First-principles data

compound	space group	system	functional	remark	result
YMnCo4	F-43m	Re(Mn), site fraction 1/4	GGA-PBEsol	-	substitution energy 1.0 eV
YCo2In	Pmma	Cd(In), site fraction 1/8	HSE06 hybrid DFT	-	near-Fermi-level density of states (DOS, window half-width ≈ 0.4 eV) 0.324 states/eV per atom; spin polarisation of the electronic states near the Fermi level 22.73 %; total spin moment per cell 29.81 Bohr magnetons; largest atomic spin magnetic moment 2.156 Bohr magnetons
VZnPt7	Imm2	-	HSE06 hybrid DFT	-	heat of formation -0.4 eV atom⁻¹
La2MnIr4As3	C222	Sb(As) (4-fold site), site fraction 1/9	GGA-PBEsol	not the ground state; doubtful: it relaxed to a cell whose proportions differ from the given one's by over 8%	substitution energy 0.6 eV
Tl2SeI4	I4/mmm	-	HSE06 hybrid DFT	-	calculated largest spacing between adjacent energy levels near the Fermi level 2.014 eV; calculated energy gap between occupied and unoccupied states 2.014 eV
At	Cmce	sheet, 2 layers	r2SCAN+D3(BJ)	-	calculated Eg^dir 0.980 eV
RaThN2	P63/mmc	neutral Th-on-Ra antisite, 32-atom cell, from the pure elements	r2SCAN+D3(BJ)-ATM	doubtful: it includes the strain energy of another functional's geometry	formation energy E_f -1.3 eV
TaRhCuNi3	R3m	-	MACE-MPA-0 (machine-learned potential)	-	isotropic shear modulus μ (Hill approximation) 98.97 GPa; isotropic Young's modulus in the Voigt–Reuss–Hill (VRH) scheme 259.0 GPa; frequency of the highest optical mode at Γ in the computed cell 368.3 cm^-1; energy relative to the composition-weighted average of TaRhNi4 and TaRhCu4 in their F-43m forms 6.578 meV atom⁻¹; isotropic Poisson ratio (VRH) 0.309; polycrystalline longitudinal sound velocity 5.549 km/s